We ran HISS on N at an O vacancy near the interface of amorphous Al2O3 with ZnO(11-20) (0.5 Å into the ZnO from interface 1) (remark: one site in one model; the defect moves or rebonds away from this site; includes a wider rearrangement of the stack; an unsure charge correction; its depth differs with its charge; the same calculation in HSE06 missed its lab check) and found that its thermodynamic charge transition level ε(+5/+3) referenced to the ZnO valence band maximum is 0.99 eV.